Calculated properties

Formula; Space group; Theory; Result
Na7(CO3)2F3; P-6; DD-r2SCANH; excess of the least direct gap over the band gap by DD-r2SCANH 0.13 eV
LaAlF6; R-3m; r2SCAN0; net magnetic moment 0.00 μB/atom